Crystal	Space group	Theory	Remark	Formation energy [eV/atom]	expt.
Ag2B2TeS2Se	C2	PET-OMat-S (machine-learned potential)	-	-0.1	-
Hg3MgS2Se2	Cmm2	PBEsol	-	-0.5	-
Pt4SiGe3	Pm	PET-OMAD-S (machine-learned potential)	-	-0.6	-
AlTe	Fmm2	HSE06+D3(BJ)	doubtful: it includes the strain energy of another functional's geometry	-0.4	-
Ir2ScZr	Cmmm	PBEsol	-	-0.9	-
O6SSrZr	P312	MACE-MPA-0 (machine-learned potential)	-	-2.3	-
ScTi2Zn6	P6/mmm	PET-OMat-S (machine-learned potential)	-	-0.2	-
Cl6Cs2Ti	P-3m1	LDA	-	-2.1	Cl6Cs2Ti (Fm-3m): formation enthalpy = -1797 kJ/mol
Ca2PdZnP2	P-6m2	SCAN	-	-1.0	-
Au4InSn	Cmmm	PET-OMat-S (machine-learned potential)	-	-0.1	-
GeScSe3	R-3	HSE06+D3(BJ)	-	-1.1	-
CoFeMnSi	F-43m	r2SCAN	-	-0.3	-
Br2Cs2H4K3Na	Amm2	r2SCAN	-	-0.8	-
P2S	P2_1/m	LDA	doubtful: it includes the strain energy of another functional's geometry	-0.1	P4S2 (phase not stated): formation enthalpy = -104 kJ/mol (298 K)
HfN4TaTi2	Pmm2	PET-MAD-S 1.6 (machine-learned potential)	-	-1.8	-
AgKOS3Zn3	Cm	HSE06	-	-0.9	-
NiAuCu2	R3m	N12	-	0.1	-
BeCdSSe	R3m	HSE06	-	-0.7	-
Sr2TlInCl6	R3	vdW-DF-cx	-	-2.1	-
HgMgP4PbSn	I-4	MS2	doubtful: it includes the strain energy of another functional's geometry	-0.1	-
C2TaW	Pmm2	LDA	-	-0.2	-
β1-AlCu3	-	vdW-DF3-opt2	doubtful: it includes the strain energy of another functional's geometry	-0.2	AlCu3 (phase not stated): formation enthalpy = -16.8 kcal/mol (298 K)
IrMo	P4/mmm	PET-OMat-S (machine-learned potential)	-	-0.3	-
AlMoO4	Cmmm	r2SCAN+rVV10	doubtful: it includes the strain energy of another functional's geometry	-2.7	-